| Compound | Symmetry | Method | Result | experimental value |
|---|---|---|---|---|
| Lu<sub>3</sub>AgGa<sub>2</sub> | P4/mmm | DFT (r2SCAN) | ρ<sub>calc</sub> 10.02 g/cm3; mean NN distance 3.015 Å; a-axis length 3.485 Å; lattice parameter c 10.54 Å; average first-shell bond length around the Lu site 3.185 Å | - |
| scheelite-type CaMoO<sub>4</sub> | I4<sub>1</sub>/a | DFT-LDA | enthalpy of formation -2.8 eV per atom | formation enthalpy -1546.8 kJ/mol (298 K) |